First-principles data

## As substituting for Si at the coincidence interface of B20 CoSi(001) with N-terminated TiN(111), one solute atom per 1.15 nm², matched at 6:15 surface cells, rotated by 0°, TiN strained by 1.5% and -2.4%
r2SCAN meta-GGA results
remark: this method missed its lab check; an idealized interface, with no sites tried inside the TiN; r2SCAN probably overstates its magnetism; may not be fully relaxed; the host has moments that may be an artifact; the interface was relaxed in a higher electronic state
Rice-Wang change in the work of separation per solute atom (negative if embrittling) (solute on the CoSi fracture surface): -1.05 eV
change in the work of separation per area (solute on the CoSi fracture surface): -0.15 J/m²

## Ag at the Ir(111)/β-Si₃N₄(0001) coincidence interface, one solute atom per 1.60 nm², matched at 25:3 surface cells, rotated by 30°, Si3N4 strained by 3.2% and 3.2%
DFT (PBEsol) results
remark: the same calculation in r2SCAN missed its lab check; an idealized interface, with no sites tried inside the Si3N4; the fracture surfaces are metastable; includes a transfer of charge that parted faces wouldn't have
Rice-Wang change in the work of separation per solute atom (negative if embrittling) (solute on the Si3N4 fracture surface): 0.57 eV

## sigma-9 (221)[11̄0] symmetric tilt grain boundary in bcc Mo containing Bi, one solute atom per 0.89 nm²
r2SCAN meta-GGA results
remark: only its sign was checked against measurements
Rice-Wang change in the work of separation per solute atom (negative if embrittling) (solute left where the cleavage finds it): -1.95 eV
change in the work of separation per area (solute left where the cleavage finds it): -0.35 J/m²